First-principles data

CoNiSi2 in P4/mmm | DFT-LDA | E_f: -0.5 eV per atom
anatase TiO2 | DFT (PBE) (remark: doubtful: it includes the strain energy of another functional's geometry) | E_f: -3.0 eV per atom; vs measured: formation enthalpy -939.7 kJ/mol, or -3.246 eV/atom (anatase, 298 K)
PdNiSn2 in P-3m1 | DFT (PBEsol) | E_f: -0.4 eV per atom
Sn2Cu in P-3m1 | SevenNet-l3i5 (machine-learned potential) (remark: doubtful: it relaxed to a cell whose proportions differ from the given one's by over 8%) | E_f: 0.1 eV per atom
NaLi2P in Fm-3m | PET-OMat-S (machine-learned potential) | E_f: -0.6 eV per atom
CaGaSiH in P3m1 | DFT (PBEsol) | E_f: -0.4 eV per atom
Ta2AsP in P-6m2 | DFT (PBE) | E_f: -0.7 eV per atom
Ag2CuIn in P-6m2 | r2SCAN+D3(BJ) | E_f: 0.1 eV per atom
Sc2AlIn5 in I4/mmm | DFT (PBE) | E_f: -0.3 eV per atom
LiCu2Al in Fm-3m | DFT-LDA | E_f: -0.2 eV per atom
AlB2-type HfB2 in P6/mmm | r2SCAN meta-GGA | E_f: -1.1 eV per atom; vs measured: formation enthalpy -328.9 kJ/mol (hexagonal, 298 K)
NbWMo2 in Fm-3m | DFT (PBEsol) | E_f: -0.1 eV per atom
CdMgSSe in R3m | MS2 | E_f: -1.0 eV per atom
CaAu5 in F-43m | r2SCAN meta-GGA | E_f: -0.4 eV per atom
VNbC2 in P-6m2 | DFT (PBEsol) | E_f: -0.3 eV per atom
ZrTiC in R3m | PET-OMat-S (machine-learned potential) | E_f: -0.6 eV per atom